GGA-PBE run on 3C-CSi (remark: doubtful: it includes the strain energy of another functional's geometry) finished: relative total energy (Cm phase taken as zero) = -267.3 meV per atom
GGA-PBEsol run on CuAu-I AlAs₂Ga (remark: doubtful: it includes the strain energy of another functional's geometry) finished: relative total energy (Cm phase taken as zero) = -6.98 meV per atom
PET-OMat-S (machine-learned potential) run on zinc-blende SiSn finished: relative total energy (Cm phase taken as zero) = 16.96 meV per atom
BKS (force field) run on SiO2 (I41/amd) (remark: doubtful) finished: relative total energy (Cm phase taken as zero) = -255.1 meV per atom
MACE-MPA-0 (machine-learned potential) run on CuZr (R-3m) finished: relative total energy (Cm phase taken as zero) = 282.3 meV per atom
GGA-PBEsol run on zinc-blende GeSi finished: relative total energy (Cm phase taken as zero) = -5.45 meV per atom
PET-MAD-S 1.6+D3(BJ) (machine-learned potential) run on AlInN₂ (Pna2₁) finished: relative total energy (Cm phase taken as zero) = -64.66 meV per atom
GGA-PBEsol run on O₅Ta₂ (Pmmn) finished: relative total energy (Cm phase taken as zero) = -29.24 meV per atom
MACE-MPA-0 (machine-learned potential) run on MgO₂Zn (R3̄m) finished: relative total energy (Cm phase taken as zero) = 38.95 meV per atom
GGA-PBEsol run on AlInSb₂ (P4̄m2) finished: relative total energy (Cm phase taken as zero) = -7.36 meV per atom
GGA-PBE run on CuAu-I ordered As₂GaIn finished: relative total energy (Cm phase taken as zero) = 5.44 meV per atom
Stillinger-Weber (force field) run on SSeZn₂ (P4̄m2) finished: relative total energy (Cm phase taken as zero) = 1.52 meV per atom
GGA-PBE run on AgF₂Li (P6₃/mmc) (remark: doubtful: it includes the strain energy of another functional's geometry) finished: relative total energy (Cm phase taken as zero) = -22.50 meV per atom
r²SCAN run on zinc-blende GeC (F-43m) finished: relative total energy (Cm phase taken as zero) = -405.7 meV per atom
SevenNet-l3i5 (machine-learned potential) run on ilmenite CdSnO3 (R-3) finished: relative total energy (Cm phase taken as zero) = -121.5 meV per atom
PET-OMAD-S (machine-learned potential) run on SnGe (F-43m) finished: relative total energy (Cm phase taken as zero) = -43.51 meV per atom
PET-OMat-S (machine-learned potential) run on tetradymite-type Bi₂SeTe₂ (remark: doubtful: it includes the strain energy of another functional's geometry) finished: relative total energy (Cm phase taken as zero) = -113.5 meV per atom
PBE+D4 run on Al₂AsP (P4̄m2) finished: relative total energy (Cm phase taken as zero) = -0.41 meV per atom